DFT results

1. 4H-carborundum, P_Si-C_i pair, 4H polytype, charge 0, Cs symmetry, atom: the defect's C, with 1 C, 1 P and 3 Si as neighbours: r2SCAN Einstein frequency along the stiffest axis (all other atoms fixed) 1220 1/cm, single-atom vibrational frequency along the axis of intermediate stiffness with all other atoms frozen 772 1/cm, single-atom vibrational frequency in the softest direction with all other atoms frozen 378 1/cm
2. Si (elemental silicon), Pd_Si-H_i pair, charge 0, C1 symmetry, atom: the defect's H, with 1 Pd and 1 Si as neighbours: r2SCAN Einstein frequency along the stiffest axis (all other atoms fixed) 1658 1/cm, single-atom vibrational frequency along the axis of intermediate stiffness with all other atoms frozen 996 1/cm, single-atom vibrational frequency in the softest direction with all other atoms frozen 354 1/cm
3. β-Si3N4 (P63/m), B on Si's site, charge -1, Cs symmetry, atom: the defect's B, with 4 N as neighbours: r2SCAN Einstein frequency along the stiffest axis (all other atoms fixed) 707 1/cm, single-atom vibrational frequency along the axis of intermediate stiffness with all other atoms frozen 693 1/cm, single-atom vibrational frequency in the softest direction with all other atoms frozen 666 1/cm
4. α-quartz silicon(IV) oxide (#154), P_Si-Va_Si pair, charge -3, C1 symmetry, atom: the defect's P, with 4 O as neighbours: r2SCAN (remark: further local modes may be missing) Einstein frequency along the stiffest axis (all other atoms fixed) 911 1/cm, single-atom vibrational frequency along the axis of intermediate stiffness with all other atoms frozen 663 1/cm, single-atom vibrational frequency in the softest direction with all other atoms frozen 645 1/cm